Q: What does DFT-PBEsol give for NaCd2InSe4 in I-42m (remark: doubtful)?
A: The one-third of the trace of the high-frequency dielectric tensor is 6.631 and the orientationally averaged refractive index in the long-wavelength limit is 2.575.

Task: estimate the MACE-MPA-0 (machine-learned potential) result for hexagonal Al in P6/mmm, no. 191 (remark: without LO-TO splitting).
Answer: highest-frequency Γ mode without LO–TO splitting 308 cm⁻¹

Q: What does DFT (LDA) give for Si2GeS6 in Fdd2 (remark: doubtful)?
A: The hole effective mass (harmonic mean over directions) is 1.749 m₀.

Q: What does SOGGA11 give for rhombohedral indium aluminum antimonide (In3Al4Sb7) in R3m, no. 160?
A: The cell volume per atom is 32 A^3/atom.

Q: What does DFT-HSE06 give for triclinic Pt5Sn intermetallic in P-1, no. 2?
A: The cell volume per atom is 16 A^3/atom.

Task: estimate the DFT-PBEsol result for orthorhombic cadmium mercury zinc selenide (CdHg2Zn3Se6) in Pmm2, no. 25.
Answer: cell volume per atom 25 A^3/atom

Task: estimate the DFT-PBEsol result for Sr2Li2CoO2S2 in I4/mmm (remark: without LO-TO splitting).
Answer: highest-frequency Γ mode without LO–TO splitting 568 cm⁻¹

Q: What does DFT-HSE06 give for monoclinic Hf2PbSrS2O4 in Cm, no. 8 (remark: doubtful: it includes the strain energy of another functional's geometry)?
A: The mixing energy relative to SrPbHf2O6 and SrPbHf2S6 in the Imm2 structure is 31.62 meV/atom.

Task: estimate the DFT-HSE06 result for orthorhombic Cd3Cu intermetallic in Pmm2, no. 25 (remark: without LO-TO splitting).
Answer: highest-frequency Γ mode without LO–TO splitting 161 cm⁻¹

Task: estimate the PET-OMat-S (machine-learned potential) result for TiNiRu5 in P4/mmm.
Answer: formation energy per atom 0.2 eV per atom

Q: What does DFT (LDA) give for triclinic Sn4SiGe3Se12 in P1, no. 1?
A: The hole effective mass (harmonic mean over directions) is 0.903 m₀.

Task: estimate the r2SCAN+D3(BJ) result for tetragonal lithium vanadium oxide (Li3VO4) in I-42m, no. 121 (remark: doubtful: it includes the strain energy of another functional's geometry).
Answer: formation energy per atom -2.6 eV per atom

Q: What does r2SCAN+D3(BJ) give for monoclinic LuBrI2 in P21/m, no. 11?
A: The cell volume per atom is 37 A^3/atom.

Q: What does DFT-PBEsol give for trigonal BeHg5Se2Te4 in P3m1, no. 156?
A: The cell volume per atom is 30 A^3/atom.

Task: estimate the optB88-vdW result for monoclinic tin rhenium sulfide (SnReS4) in Cm, no. 8.
Answer: formation energy per atom -0.3 eV per atom

Task: estimate the DFT (LDA) result for rhombohedral Cd3HgS3Se in R3m, no. 160.
Answer: hole effective mass (harmonic mean over directions) 0.133 m₀